Simulation summary

formula  symmetry  case  theory  remark  E_f [eV]
In4Al2As5Sb  P3m1  neutral interstitial antimony (Sb_{i}), 36-atom cell, μi = μi(pure element)  vdW-DF2  doubtful: it includes the strain energy of another functional's geometry  2.71
WVS2Se2  Pm  neutral vanadium antisite on the tungsten site (site 2 of 2), 24-atom cell, μi = μi(pure element)  rVV10  -  -0.24
Na2ThF6  P-31m  neutral fluorine vacancy (V_{F}), 27-atom cell, μi = μi(pure element)  SevenNet-0 (machine-learned potential)  -  5.28
LiDySe2  R-3m  neutral lithium vacancy (V_{Li}), 28-atom cell, μi = μi(pure element)  PET-OMat-S (machine-learned potential)  -  2.59
Ti2W3C2N3  P3m1  neutral tungsten vacancy (V_{W}) (site 2 of 3), 40-atom cell, μi = μi(pure element)  MACE-MPA-0 (machine-learned potential)  -  2.49
Ga5AlN6  C222  neutral Ga vacancy (site 1 of 3), 24-atom cell, from the pure elements  DFT-LDA  doubtful: it includes the strain energy of another functional's geometry  7.03
Cd5ZnSe2Te4  P3m1  neutral selenium vacancy (V_{Se}) (site 1 of 2), 48-atom cell, μi = μi(pure element)  r²SCAN  -  3.05
Hf2V2C3N  Pmmm  neutral hydrogen in an interstitial position (H_{i}), 32-atom cell, μi = μi(pure element)  vdW-DF-cx  doubtful: it includes the strain energy of another functional's geometry  1.21
Ga3AsSb2  Pmm2  neutral antimony vacancy (V_{Sb}) (site 2 of 3), 24-atom cell, μi = μi(pure element)  OFR2  doubtful: it includes the strain energy of another functional's geometry  2.90
TiNbC  R3m  neutral Ti vacancy (site 2 of 2), 24-atom cell, from the pure elements  HSE  doubtful: it includes the strain energy of another functional's geometry  4.78
Mg5Pd4In4  P-1  neutral palladium antisite on the indium site (Pd_{In}), 26-atom cell, μi = μi(pure element)  PET-OMat-S (machine-learned potential)  doubtful: it relaxed to a cell whose proportions differ from the given one's by over 8%  -0.35
Ti7TaC4  R3m  neutral titanium vacancy (V_{Ti}) (site 3 of 3), 24-atom cell, μi = μi(pure element)  r2SCAN+SOC  doubtful: it includes the strain energy of another functional's geometry  4.63
Ge2BiSbSe5  Cm  neutral antimony vacancy (V_{Sb}), 36-atom cell, μi = μi(pure element)  r²SCAN  -  1.29
Mg6YAg4  P-6m2  neutral silver vacancy (V_{Ag}) (9-fold site), 33-atom cell, μi = μi(pure element)  r2SCAN+rVV10  doubtful: it includes the strain energy of another functional's geometry  0.52
Na2AgAsS4  I-4  neutral Na-on-Ag antisite, 32-atom cell, from the pure elements  r²SCAN  -  -2.10
ScPt12Sn3  P4/mmm  neutral Sc-on-Sn antisite (site 1 of 2), 32-atom cell, from the pure elements  HSE  doubtful: it includes the strain energy of another functional's geometry  -2.66